formula & space group & system & method & remark & result \\
\hline
GeO2 on Ge(001) & - & mean line of the regular Ge atoms inside the amorphous GeO2 in a stack & HSE06 ΔSCF & one small model of the interface; includes this model's interface dipole & Ge 2p CLS vs. mean BE inside the Ge 2.38 eV \\
zinc-blende Si0.5Ge0.5 & - & Pd replacing Si, an ordered alloy, charge -2, atom: Ge with 3 Si at 2.35 to 2.40 Å and 1 Pd at 2.39 Å, 2.4 Å from the defect & PBEsol ΔSCF on r2SCAN geometries & such values missed their lab check; the ground state's spin is unsure; one k-point can split like atoms by about 0.3 eV & change in germanium 2p binding energy from its perfect-crystal value -1.14 eV \\
C-type Y2O3 & - & complex of H at an interstitial site and Ge replacing Y, charge 0, on the Y site with 6 O at 2.28 Å, atom: Ge with 3 O at 1.89 to 2.00 Å, part of the defect & PBEsol ΔSCF on r2SCAN geometries & such values missed their lab check & Ge 2p core-level binding energy shift relative to substitutional Ge on the Y site in charge state +1 -1.29 eV \\
Si0.5Ge0.5 grown pseudomorphically on Si(001) & - & Ge atom (bonded to 1 Si at 2.40 Å and 2 Ge at 2.44 to 2.59 Å; 2.1 Å from the defect's centre; 2.1 Å into the Si0.5Ge0.5 from the interface) at a Si vacancy (charge 0; 0.7 Å into the Si0.5Ge0.5 from the interface) in a stack & r2SCAN ΔSCF on HSE06 geometries & atoms' shifts narrowly missed their lab check; one small model of the interface & E_B(Ge 2p) − ⟨E_B⟩(Ge 2p inside defect-free Si0.5Ge0.5) -0.19 eV \\
diamond-cubic Ge & Fd-3m & S on Ge's site next to S on Ge's site, at the measured lattice, charge +2, atom: Ge with 1 S at 2.39 Å and 3 Ge at 2.43 to 2.47 Å, 2.4 Å from the defect & PBEsol ΔSCF on r2SCAN geometries & such values missed their lab check; one k-point can split like atoms by about 0.3 eV; less sure, as charge may have moved towards the hole & change in germanium 2p binding energy from its perfect-crystal value 0.80 eV \\
zinc-blende ZnS & F-43m & Ge on Zn's site, charge +2, atom: Ge with 4 S at 2.26 Å, part of the defect & HSE06 ΔSCF on r2SCAN geometries & such values missed their lab check & Ge 2p core-level binding energy shift relative to substitutional Ge on the Zn site in charge state 0 2.38 eV \\